clean C54-TiSi2(001), reaction Hf(NMe2)4 → C8H23HfN4* + H* (by C-H scission; Hf(NMe2)4 = tetrakis(dimethylamido)hafnium) at a full inhibitor layer of trimethoxy(propyl)silane (bound by Si(nPr)(OMe)3 → SiC5H13O2* + CH3O*; 1.3 per nm²), in-plane cell area 1.57 nm² by optB88-vdW//r2SCAN+rVV10 (remark: not checked against measurements; an unconfirmed saddle; the slab has a lower form) -> transition-state level, with the zero of energy at the separated reactants 0.03 eV, activation energy E_a referenced to the adsorbed state 1.05 eV, change in transition-state energy on inhibition, inhibited minus uninhibited, most favourable site on each surface 2.33 eV
Rh (space group Fm-3m), Cr migration by the vacancy mechanism, path: the lowest for long-range travel, on Rh's site, paired with a vacancy of Rh by RPBE -> migration barrier 1.47 eV